Computed values

[r²SCAN+rVV10] tetragonal MgSr2O2Cl2 in #139: volume per atom = 17.7 Å3/atom
[DFT-HSE06] orthorhombic ZnMgPBr in #33: volume per atom = 29.1 Å3/atom
[r²SCAN+rVV10] Nd5Zn4Cl2 in I4/mmm: volume per atom = 23.9 Å3/atom
[DFT-r2SCAN] Rb4Mo14N21 in P-6: volume per atom = 12.8 Å3/atom
[r²SCANh] triclinic KZn5V5O21S in #1: volume per atom = 12.6 Å3/atom
[DFT-r2SCAN] cubic PtPbTe in #198: volume per atom = 24.8 Å3/atom
[r²SCAN+rVV10] monoclinic Sc10Cu4Tl5Se4S16 in #10: volume per atom = 21.6 Å3/atom
[DFT-r2SCAN] orthorhombic CdK2H4 in #62: volume per atom = 18.2 Å3/atom